First-principles data

crystal & case & theory & remark & E$_{B}$(Ga 2p) − ⟨E$_{B}$(Ga 2p, defect-free film)⟩ [eV] \\
\hline
amorphous mixed oxide of indium, gallium and zinc in the atomic proportions 1:2:1 & Ga atom (neighbours O at 1.83, 1.83, 1.87 and 1.90 Å; nearest metal Ga at 3.10 Å), defect-free, quenched sample 5 & HSE06 ΔSCF on r²SCAN geometries & not checked against measurements; a learned potential made the glass & 0.20 \\
amorphous Ga2O3 & Ga atom (neighbours O at 1.81, 1.85, 1.88 and 1.92 Å; nearest metal Ga at 2.99 Å; 1.99 Å from the defect) at an O vacancy (charge +2; the missing O was bonded to 3 Ga; nearest metals Ga at 2.0 Å, Ga at 2.2 Å, Ga at 2.6 Å, Ga at 3.1 Å and Ga at 3.4 Å) & r²SCAN ΔSCF & not checked against measurements; a learned potential made the glass; without the cell's charged background, about 0.2 eV higher per unit of positive charge & 0.62 \\
non-crystalline Ga-Zn oxide of metal composition Ga:Zn = 5:1 & Ga atom (with a share of the trapped electrons; neighbours O at 1.84, 1.91 and 2.00 Å; nearest metal Ga at 2.52 Å; 1.21 Å from the defect) at an O vacancy (charge 0; the missing O was bonded to 2 Ga and 1 Zn; nearest metals Ga at 1.2 Å, Ga at 1.6 Å, Zn at 2.5 Å, Ga at 3.1 Å and Ga at 3.3 Å) & LAK ΔSCF on r²SCAN geometries & not checked against measurements; a learned potential made the glass & -0.42 \\
amorphous In-Ga-Zn oxide (In:Ga:Zn = 10:1:1) & Ga atom (neighbours O at 1.92, 1.95, 1.99 and 2.00 Å; H at 1.63 Å; nearest metal In at 3.23 Å; 1.63 Å from the defect) at interstitial H (charge -1; as H on metal; nearest metals Ga at 1.6 Å, In at 2.9 Å, In at 3.1 Å, Zn at 3.2 Å and In at 3.3 Å) & LAK ΔSCF on r²SCAN geometries & not checked against measurements; a learned potential made the glass; the structure isn't a minimum in HSE06; usually not the lowest form at this charge; without the cell's charged background, about 0.2 eV higher per unit of positive charge & -0.18 \\